Computed values

Compound & System & Theory & Remark & Result \\
\hline
tetragonal PTO & Al$_{i}$ & r²SCAN with HSE06 band edges & a lower state may be missing; such peaks were too low in GaN & peak emission energy E$_{em}$ for hole capture at charge +2 (if radiative) 1.82 eV \\
bare (110) face of molybdenum & Mo(CO)6 adsorbed on a full inhibitor layer of isopropanol (bound by iPrOH → C3H7O* + ½ H2; 3.9 per nm²), 1.54 nm² supercell & r²SCAN+rVV10 & - & shortest distance from the molecule's O to the surface's Mo 3.57 Å; precursor Mo height above the top non-hydrogen atom of the undisturbed layer 2.9 Å; net Bader charge of the adsorbed molecule -0.14 e \\
elementary step SiH$_{3}$F* → SiH$_{3}$* + F* on the Ru/Si-terminated (110) surface of RuSi in the CsCl structure type & - & RPBE//rev-vdW-DF2 & it probably has a faster way to split & forward barrier E$_{a}$,fwd, referenced to the adsorbed reactant 1.13 eV; apparent activation energy relative to the gas-phase reactant 0.10 eV \\
layered hexagonal phase of AlN with a scandium cation fraction of 25%, constrained to stay flat & Al$_{36}$Sc$_{12}$N$_{48}$ SQS supercell, one configuration, coherent with wurtzite (0001) at +2% biaxial strain & r²SCAN+rVV10 & not checked against measurements & film energy relative to the wurtzite-type film 155.4 meV per formula unit \\
bare (0001) face of ruthenium & reaction HfCpCl3 → Hf(C5H5)Cl2* + Cl* (HfCpCl3 = trichloro(cyclopentadienyl)hafnium) at a full inhibitor layer of acetylacetone (enol) (bound by Hacac → C5H7O2* + ½ H2; 2.5 per nm²), 1.57 nm² supercell, gas pressure 10 Pa & transition-state theory on rev-vdW-DF2//r²SCAN+rVV10 & not checked against measurements; from a constrained structure, not a true saddle; the inhibitors move aside, over an unknown barrier; the top may be a constrained point on the way into the layer; with estimated vibrations & log10 of the first-order rate constant for reaction of the adsorbed species, in s⁻¹, at 250 °C 1.9 \\
H:Si$_{0.5}$Ge$_{0.5}$(100)-(2×1) with both atoms of every dimer singly H-terminated & O atom (in O3Ru; bonded to Ru; one of 2 alike) of reacted RuO4 (split into O3Ru (on Ge and Si) and O (on Si)), surface coverage 0.82 nm⁻² & r²SCAN ΔSCF on r²SCAN+rVV10 geometries & not checked against measurements; one random arrangement of the alloy; other products may be lower & ΔBE_initial(O 1s) vs. O bonded to Ru in RuO$_{4}$(g) -1.26 eV \\
clean Ge(100)-p(2×2) with buckled dimers & O atom (bonded to C, and to Ge of the surface; accepting an H bond from O) of intact adsorbed acetylacetone (enol), surface coverage 0.78 nm⁻² & r²SCAN on r²SCAN+rVV10 geometries & - & Q$_{Bader}$ of O (ground state) -1.22 e; final-state Bader charge of O, including the core-hole charge -0.74 e; Bader electrons gained by the adsorbate upon core-hole creation (overestimates the charge transfer) 0.35 \\
amorphous Si$_{3}$N$_{4}$ surface with 4.3 NH$_{2}$ nm⁻² and 4.3 NH nm⁻² & reaction [C4H7O2]* + HfCl4 → Cl* + [C4H7O2]HfCl3 at a full inhibitor layer of butanoic acid (bound by nPrCOOH + NH2* → C4H7O2* + NH3; 4.3 per nm²), 1.16 nm² supercell, gas pressure 10 Pa & transition-state theory on r²SCAN+rVV10 & not checked against measurements; a higher saddle may lie on the way; an unconfirmed saddle; its edge-sharing tetrahedra may be unusually reactive; one patch of a glass that a learned potential made; the separated products may be too high; the slab has a lower form; with estimated vibrations & common logarithm of the net per-site reaction rate in s⁻¹ at 150 °C, competition from other reactions ignored -22.9; common logarithm of the net per-site reaction rate in s⁻¹ at 250 °C, competition from other reactions ignored -18.7; common logarithm of the net per-site reaction rate in s⁻¹ at 350 °C, competition from other reactions ignored -16.0 \\